Calculated properties

HSE run on non-crystalline Si0.4286N0.5714, Zr_{Si}, mean across sites (remark: this method missed its lab check in oxides; a learned potential made the glass) finished: -1 → 0 charge transition level above the valence band top, atoms fixed in the relaxed structure of charge state -1 = 2.40 eV, vertical charge transition level below the CBM, charge -1 to 0 = 1.85 eV